Simulation summary

- Ca4PtAu(101) surface (space group P4/mmm, no. 123), film thickness 4.0 Å: vdW-DF-C09 WF 1.66 eV
- Pt4Ag, film, in (101) orientation,, parent-cubic {531} orientation, thickness of about 10 Å, with replacement of the outermost platinum by nickel: DFT-HSE06 (remark: doubtful) WF 4.51 eV